Calculated properties

rock-salt ScSb [Fm-3m], -2% uniaxial strain along [001]
functional: LDA
remark: without LO-TO splitting
ω_max(Γ): 256 cm-1